Calculated properties

Ga4SiO8 (C2/m, No. 12), at 1.5 gigapascals | rev-vdW-DF2 | hole mass (harmonic mean over directions): 4.227 m_e
GaNO4 (P3221) | GGA-PBE (remark: doubtful) | hole mass (harmonic mean over directions): 3.211 m_e
HfSi3O8 (C222) | r²SCAN (remark: doubtful: two programs disagree under PBEsol) | hole mass (harmonic mean over directions): 2.350 m_e
CaZn2P2 (P-3m1), -2% biaxial strain in the (0001) plane | GGA-PBEsol | hole mass (harmonic mean over directions): 0.220 m_e | energy relative to the unstrained cell: 9.311 meV/atom | mean in-plane stress, positive in tension: -4.011 GPa
GaAlPSb (Pmm2) | GGA-PBE (remark: doubtful: the gap is so narrow that the bands may be inverted) | hole mass (harmonic mean over directions): 0.130 m_e
AlAs (aluminum arsenide) (F-43m, No. 216), constrained to the AlP lattice | GGA-PBEsol | hole mass (harmonic mean over directions): 0.269 m_e
Ge7Si3 (R3m, No. 160) | GGA-PBE | hole mass (harmonic mean over directions): 0.074 m_e
Cs2TeSe2 (Cmc2_1, No. 36), -0.8% uniaxial strain parallel to [010] | GLLB-SC | hole mass (harmonic mean over directions): 2.354 m_e